- gas-phase dissociation SnMe(CF3)⁺ → Sn(CF3) + CH3⁺: ωB97M-V//ωB97X-D3(BJ) (remark: not checked against measurements) energy of dissociation at 0 K 3.61 eV